DFT results

titanium diboride (TiB$_2$) (P6/mmm), Rh at the Ti position; optB86b-vdW on r2SCAN geometries (remark: not checked against measurements; may not be converged with the cell's size); Rh impurity formation energy, referenced to bulk Rh and bulk Ti 4.51 eV
N$_2$TaTi (I4$_1$/amd), Mg at the Ti position, an ordered alloy; RPBE on r2SCAN geometries (remark: not checked against measurements); Mg impurity formation energy, referenced to bulk Mg and bulk Ti 0.75 eV